First-principles data

With RPBE ΔSCF on r2SCAN+rVV10 geometries, we obtain for a surface Al atom (bonded to 9 Al, and to Si of the adsorbate; 0.2 Å above the adsorbate-free surface's top heavy atom) beside reacted Si2Cl6 (split into Cl5Si2 (on Al) and Cl (on Al)) on bare Al(111) (coverage 0.91 per nm²) (remark: its lab check passed, but had no case like this; other products may be lower) an Al 2p3/2 binding energy (referenced to the Fermi level, calibrated to one measured line) of 72.62 eV and an Al 2p3/2 CLS relative to the substrate component of -0.02 eV.
Calculations on the band of the O-H stretch of weakly hydrogen-bonded OH bonded to Si (one mode per cell) at the reacting site after the step O-H* + Hf(MeCp)2Me(OMe) → O-Hf(MeCp)2Me* + MeOH on α-cristobalite SiO2(101) surface with 4.9 single silanol groups per nm² (cell area 1.6 nm²) with PBEsol (remark: not checked against measurements; the product may have lower forms; rough, from few k-points) yield an IR band intensity per simulation cell (sum over both field directions parallel to the surface) of 330 km/mol.
With RPBE, we obtain for C2H6 adsorbed on bare TiN(111), ending in Ti (coverage 1.08 per nm², reacted: split into C2H2 (on Ti) and 4 × H (on Ti), 4 C-H bonds opened) (remark: the same calculation in r2SCAN+rVV10 missed its lab check; the slab's magnetism is unchecked; other products may be lower) a reactive adsorption energy from the gas (negative if exothermic) of -3.91 eV.
With HSE06 on r2SCAN geometries, we obtain for H interstitial at an a-type TED in AlN [P6_3mc] (Burgers vector 1/3⟨11-20⟩, line along [0001], glide plane (1-100), core structure: 4 ring, one defect per 10.0 Å of line) (remark: the same calculation in r2SCAN missed its lab check in Si; the clean core has a lower form, which was corrected for; the core shifts or is rebuilt, so it depends on the defects' spacing) a binding energy to the dislocation (positive = attractive) at a Fermi level 0.5 eV above the VBM of 2.22 eV and a binding energy to the dislocation (positive = attractive) at a Fermi level 3.72 eV above the VBM of 2.78 eV.
With HISS, we obtain for titanium-site molybdenum (Mo_Ti) in rutile TiO2 [P4_2/mnm] (spin state with total moment 0 μB for defect charge +2 and 1 μB for defect charge +1) (remark: depends on the cell's size; this method missed its lab check) a (2+/1+) double donor level above the valence band of 2.42 eV and a (2+/1+) double donor level below the conduction band of 1.73 eV.
Calculations on an In atom (bonded to 6 O; 3.92 Å from the defect) at interstitial H (charge -1; as H on metal; nearest metals In at 1.8 Å, In at 2.1 Å, In at 2.8 Å, In at 3.1 Å and In at 3.2 Å) in amorphous indium zinc oxide with an atomic In:Zn ratio of 5:1 with r2SCAN (remark: not checked against measurements; a learned potential made the glass; usually not the lowest form at this charge; without the cell's charged background, about 0.2 eV higher per unit of positive charge; with the core hole its sign may differ) yield an initial-state In 1s binding energy relative to the average for indium in the defect-free film of -0.25 eV and an In 1s BE shift (initial state only, same atom, defective minus pristine) of 0.01 eV.
With binary-encounter-Bethe (BEB) theory on G0W0 levels//ωB97X-D3(BJ), we obtain for gaseous Si(NH2)(NMe2)3 (name: aminotris(dimethylamino)silane) (remark: not checked against measurements) an electron-impact total ionization cross section (TICS) at 70 eV of 32.4 Å², an electron-impact total ionization cross section (TICS) at 100 eV of 31.4 Å², an electron-impact total ionization cross section (TICS) at 200 eV of 24.8 Å², an electron-impact total ionization cross section (TICS) at 500 eV of 14.4 Å² and an electron-impact total ionization cross section (TICS) at 1000 eV of 8.73 Å².
Calculations on a shorted capacitor of wurtzite Al0.67Sc0.33N (0001) on Pt(111) and under Nb-ended NbN(111) (8 cation planes thick, ordered alloy with zigzag chains of the rarer cation, fcc Pt and rock-salt NbN strained to fit the film, abrupt single-domain model, polarized away from the top interface) with r2SCAN+rVV10 (remark: not checked against measurements) yield a bulk value of the average out-of-plane cation–anion polar shift of 0.50 angstrom.
With HSE06, we obtain for interstitial H in amorphous In-Mg-O with an In/Mg atomic ratio of 5/1 (remark: a learned potential made the glass; not checked against measurements) a site-to-site standard deviation of the minimum single-hop proton migration barrier to another O, q = +1 of 0.17 eV.
Calculations on an In atom (with a share of the trapped electrons; neighbours O at 2.14, 2.20, 2.28, 2.34, 2.53 and 2.62 Å; nearest metal In at 2.69 Å; 2.66 Å from the defect) at interstitial H (charge -1; as a hydroxyl; nearest metals Ga at 2.4 Å, Ga at 2.6 Å, In at 2.7 Å, Ga at 2.9 Å and In at 2.9 Å) in amorphous indium gallium oxide with an atomic In:Ga ratio of 1:2 with HSE06 on r2SCAN geometries (remark: such values missed their lab check, which had only other elements; a learned potential made the glass; metals trap two of the electrons, and in HSE06 such forms are almost never as stable as charge +1; includes a lasting rearrangement of the glass) yield a ¹¹⁵In C_Q of -347 MHz and a quadrupolar asymmetry of 0.41.
With LAK on r2SCAN geometries, we obtain for an O atom (bonded to 3 In and 1 Zn at 1.99 to 2.31 Å) in amorphous indium zinc oxide with an atomic In:Zn ratio of 2:1 (quenched structure 8, no defects) (remark: such values missed their lab check; a learned potential made the glass; the sign means little, as η is near 1) an electric quadrupole coupling constant C_Q of the O-17 nucleus of 2.40 MHz.
Calculations on an O atom (neighbours Ga at 1.85 Å (which has 4 O), Ga at 1.87 Å (4 O), Ga at 1.93 Å (4 O)) in a-Ga2O3 (pristine, quenched model 6, 1 eV broadening, energies calibrated against the measured ZnO peak) with LAK with a full core hole on r2SCAN geometries (remark: not checked against measurements; a learned potential made the glass) yield a X-ray absorption cross-section σ at O K-edge peak 1 of 3 of 1.11 Mb, a cross section at the 2nd of 3 maxima in the O K-edge NEXAFS of 1.36 Mb and an O K-edge absorption cross section at the 3rd of 3 peaks of 0.49 Mb.
With PBEsol, we obtain for the oxygen interstitial (O_i) in ZnTe (lowest-energy state along the hop path) (remark: not checked against measurements) a relaxation volume of the defect with charge 0 of 12.7 Å³.
Calculations on Ba on Hf's site next to interstitial Li in monoclinic HfO2 [P21/c] (charge 0, spin 1/2, about C1 symmetry, nucleus: Li with 4 O at 1.82 to 1.96 Å and 3 Hf at 2.63 to 2.72 Å, part of the defect, 2.88 Å from the atom with the most spin) with HSE06 (remark: this charge is never the stable one) yield a contact hyperfine coupling to the lithium-7 nucleus of -1.53 MHz, a ⁷Li dipolar hyperfine coupling T (A∥ = a_iso + 2T) of 1.59 MHz, a nuclear quadrupole coupling constant of lithium-7 of -0.26 MHz, a η_EFG of 0.48 and a net spin within the atom's Voronoi cell of -0.003 electrons.
With collision-limit rate theory on r2SCAN-D4//ωB97X-D3(BJ), we obtain for the gas-phase protolysis Cu(hfac)(vtms) + CH3OH → Cu(CH3O)(vtms) + Hhfac (Hhfac: hexafluoroacetylacetone (enol), hfac: hexafluoroacetylacetonate, vtms: vinyltrimethylsilane, SiC5H12) (remark: the same calculation in ωB97M-V missed its lab check on rates; no saddle was found, and the real rate may be far lower) a log10 of an upper bound on the high-pressure-limit rate coefficient in cm³ molecule⁻¹ s⁻¹ at 100 °C of -27.4, a log10 of an upper bound on the high-pressure-limit rate coefficient in cm³ molecule⁻¹ s⁻¹ at 200 °C of -23.3, a log10 of an upper bound on the high-pressure-limit rate coefficient in cm³ molecule⁻¹ s⁻¹ at 300 °C of -20.5 and a log10 of an upper bound on the high-pressure-limit rate coefficient in cm³ molecule⁻¹ s⁻¹ at 400 °C of -18.6.
Calculations on SiH2I adsorbate on RhSi(011) in the MnP structure type (axis setting b < a < c), Si-terminated and precovered with 10.1 F atoms per nm² (surface cell area 1.58 nm²) with rev-vdW-DF2 (remark: the surface itself rearranges; the layer rearranges into a lower form than its reference; the layer has a lower arrangement that the search missed; may include a further rebuilding of the surface) yield a net QTAIM charge on the adsorbate of 0.47 e, a work function change upon adsorption, ΔΦ of -0.33 eV and a highest harmonic wavenumber of the adsorbate of 1980 1/cm.
Calculations on the indium interstitial (In_i) in ZrB2 [P6/mmm] with RPBE on r2SCAN geometries (remark: not checked against measurements; may not be converged with the cell's size; it pushes an atom of B off its site) yield a heat of solution of In from bulk indium of 11.39 eV.
With PBEsol, we obtain for KTaO3 [Pm-3m] (cubic perovskite lattice, sheared along [110] on the (001) plane, other strains unconstrained) (remark: the same calculation in r2SCAN missed its lab check; in r2SCAN an instability sets in before the peak) a theoretical shear strength at the first true-stress peak of 37.9 GPa.
Calculations on a surface Mo atom (bonded to 10 Mo, and to O and Ti of the adsorbate; 0.1 Å above the adsorbate-free surface's top heavy atom; one of 2 alike) beside intact adsorbed Ti(OMe)4 on bare Mo(110) (coverage 0.89 per nm²) with PBEsol ΔSCF on r2SCAN+rVV10 geometries (remark: its lab check passed, but had no case like this) yield a Mo 3d5/2 binding energy (referenced to the Fermi level, calibrated to one measured line) of 227.80 eV and a Mo 3d5/2 CLS relative to the substrate component of -0.10 eV.
With LC-ωPBE-D3(BJ)/SMD//B3LYP-D4, we obtain for the breaking of the Si-O bond in a cluster model of SiO2, SiF3-OSiH3, on reaction with HF in the aqueous phase (associative attack at 1 molar etchant, with 4 more water molecules included explicitly) (remark: this method missed its lab check) a Gibbs free energy of activation ΔG‡ at 25 °C for the greatest climb from the reactants or any previously reached minimum of 27.9 kJ/mol and a log10 of the reaction rate per bond in 1/s from the Eyring equation at 25 °C with 1 M etchant of 7.9.
With B3LYP-D4/C-PCM, we obtain for OH⁻ attack on a TaO(OH)2-OTaO(OH)2 cluster representing Ta2O5 with Ta–O bond rupture in aqueous medium (3 more waters included explicitly, 1 mol dm⁻³ etchant, proceeds by hydrolysis) (remark: this method missed its lab check; the metal has fewer neighbors than in many solids, so may react far more easily than its film; the metal may hold too few waters; ωB97M-V's barriers on metals are below measured ones; forms with a further bridge, which can be much lower, were left out) a Gibbs free energy increase at 25 °C between the two points that define the ωB97M-V barrier of 51.8 kJ/mol.
With r2SCAN, we obtain for a vacant silicon site neighboring the fluorine interstitial (Va_Si–F_i) in 4H-SiC [P6_3mc] (4H polytype, charge state -3, point group Cs) a length of the defect's F-C bond of 1.411 angstrom and a net spin magnetic moment of 0 μB.
Calculations on H transfer to the surface (SiH3CH3* → SiH2CH3* + H*) on the Si-terminated (112) slab of tetragonal WSi2 with a preadsorbed Br layer of 6.4 atoms nm⁻² (surface cell area 1.24 nm²) with harmonic transition-state theory on RPBE//rev-vdW-DF2 (remark: the layer has a lower arrangement that the search missed; the surface itself rearranges) yield a log10 of the unblocked reaction probability per gas-surface encounter at 300 °C (no blocking by the layer) of -20.7.
With rev-vdW-DF2, we obtain for the reaction AlH(CH3)2* → Al(CH3)2* + H* on Al/Ni-terminated NiAl(110) precovered with 3.0 Me-amd per nm² (1.64 nm² cell, Me-amd: N,N'-dimethylacetamidinate) (remark: this method missed its lab check on clean surfaces' barriers; the clean surface's cell may differ in width) a change in transition-state energy from the clean surface, with both energies relative to the gas of 0.78 eV.
Calculations on the reaction Si-H* + La(iPrCp)3 → Si-La(iPrCp)2* + iPrCpH (ligand exchange on a hydrogen-ended surface) on H:Si(100)-2×1 with both atoms of every dimer singly terminated (1.18 nm² supercell) with transition-state theory on r2SCAN+rVV10 (remark: not checked against measurements; crowded by its periodic images; the products lie above the transition state) yield a decadic logarithm of the unimolecular rate constant (s⁻¹) for reaction of the adsorbed complex at 100 °C of -2.8, a decadic logarithm of the unimolecular rate constant (s⁻¹) for reaction of the adsorbed complex at 200 °C of 0.5, a decadic logarithm of the unimolecular rate constant (s⁻¹) for reaction of the adsorbed complex at 300 °C of 2.7 and a decadic logarithm of the unimolecular rate constant (s⁻¹) for reaction of the adsorbed complex at 400 °C of 4.2.
Calculations on the recoil ejection of F from the surface of initially bare diamond(100), with symmetric dimers (2×1), then modified (added F: 7.9 per nm²) (kick along the outward normal to the F atom, which has 1 F-C bond to the surface and is outermost, 1.01 nm² cell at 0 K) with PBEsol on r2SCAN geometries (remark: the same calculation in r2SCAN missed its lab check on differences between elements' cohesive energies) yield a vertical dissociation energy for removing a neutral fluorine atom at fixed geometry of 5.68 eV.
With r2SCAN, we obtain for zirconium-site germanium neighboring oxygen-site nitrogen (Ge_Zr–N_O) in monoclinic ZrO2 (charge state +3, at the O site coordinated by 3 Zr at 2.05–2.16 Å) a Bader charge on a single Zr atom at 3.4 Å from the defect centre of 2.65 e, a Bader charge on a single O atom at 3.5 Å from the defect centre of -1.38 e, a Bader charge on a single O atom at 4.2 Å from the defect centre of -1.31 e and a Bader charge on a single O atom at 5.4 Å from the defect centre of -1.34 e.
With DD-PBE0 on HSE06 geometries, we obtain for gallium-site silicon neighboring a vacant phosphorus site (Si_Ga–Va_P) in GaP (charge +1, spin 1/2, about Cs symmetry, nucleus: P with 1 Si at 2.29 Å and 3 Ga at 2.39 Å, 2.29 Å from the atom with the most spin) (remark: this charge is never the stable one; the isotropic part lacks core polarization) a ³¹P isotropic hyperfine interaction a_iso of 52.7 MHz and a ³¹P anisotropic hyperfine coupling constant b (A∥ = a + 2b) of 13.2 MHz.
Calculations on the aqueous-phase oxidation of the germanium–silicon bond in Ge(SiH3)(OH)2-SiH3 (a model cluster for SiGe) using H2O2 as the oxidant along with NH3 (nonconcerted oxidation, 3 additional explicit H₂O, 1 M preformed etchant complex) with LC-ωPBE-D3(BJ)/SMD//B3LYP-D4 (remark: this method missed its lab check) yield a Gibbs energy of the third transition state relative to the separated reactants (Ge-O forms, O-O breaks and H transfer, 25 °C) of 79.0 kJ/mol.
Calculations on a surface Ti atom (bonded to H and 8 Si; level with the adsorbate-free surface's top heavy atom) beside intact adsorbed SiH3(NiPr2) on bare C54-TiSi2(001) (coverage 0.64 per nm²) with PBEsol ΔSCF on r2SCAN+rVV10 geometries (remark: its lab check passed, but had no case like this; the thin slab distorts; the surface is metastable, as it has a lower form; a bond of the surface opens) yield a Ti 2p3/2 CLS relative to the substrate component of 0.40 eV.
Calculations on the aqueous cleavage of the Si-O bond of Si(CF3)(OH)2-OSiH3 (a cluster model of a low-k film or a silane's monolayer) by HF with H3O⁺ (3 further explicit waters, etchant at 1 mol/L, its parts already together, associative path) with B3LYP-D4/C-PCM (remark: this method missed its lab check) yield a Gibbs free energy increase at 25 °C between the two points that define the ωB97M-V barrier of 45.1 kJ/mol.
Calculations on the band of the bend of OH bonded to Ga and In (the 4th highest in wavenumber of 4 such; 2 modes per cell) at the reacting site after the step O-H* + WF6 → O-WF5* + HF on a-InGaZnO4 with 6.9 surface OH sites per nm² (cell area 1.2 nm²) with r2SCAN+rVV10 (remark: such values missed their lab check in r2SCAN+rVV10; one small patch, and a learned potential made the glass; the product may have lower forms) yield a harmonic wave number of the lowest-energy mode in the band of 483 1/cm and a highest harmonic normal-mode frequency within the band of 491 1/cm.